formula  symmetry  system  functional  remark  result  expt.
Al4Sb3As  No. 215  -  PET-MAD-S 1.6 (machine-learned potential)  -  atomic volume 27.8 Å^3/atom  -
Hg3CdSe4  No. 215  -0.5% (001) biaxial strain  r²SCAN  without LO-TO splitting  highest optical phonon frequency at Γ 176 cm-1  -
SnGe  No. 194  -  LDA  -  atomic volume 23.0 Å^3/atom  -
SnAlNiMn  No. 216  fixed MnNiGaSn cell  AM05  -  magnetic moment per atom 0.89 μ_B/atom  -
BaSrHfZrO6  F-43m  +1% biaxial strain in the (001) plane  PBE  -  calculated smallest direct gap 3.337 eV  -
VAgLaO4  No. 129  -  r²SCAN  -  calculated band gap on the k-point mesh, which may exceed the true gap (0 if below 0.1 eV) 0.00 eV  -
AuPd  No. 166  -1% (0001) biaxial strain  PET-MAD-S 1.6 (machine-learned potential)  -  E(ε) − E(0) 1.747 meV/atom; average in-plane stress (tensile positive) -1.759 GPa  -
zinc-blende gallium antimonide  -  -  r²SCAN  -  directionally averaged hole effective mass (harmonic mean) 0.065 m₀  hole mass 0.4 m_e (cubic)